Calculated properties

| compound | space group | system | method | remark | shortest Co–N bond length, q = +2 [Å] |
|---|---|---|---|---|---|
| Al₇GaN₈ | Cm, No. 8 | Coᵢ defect, ordered alloy | r2SCAN | this charge state isn't settled | 2.01 |